PET-OMat-S (machine-learned potential) predicts that ZrTi3Nb2N6 in P4/mmm has a shear modulus (Hill average) of 128.1 GPa, a Young's modulus (Hill average) of 330.5 GPa, an elastic constant C11 of 436.4 GPa, an elastic constant C12 of 229.5 GPa, an elastic constant C13 of 130.4 GPa and an elastic constant C33 of 510.1 GPa.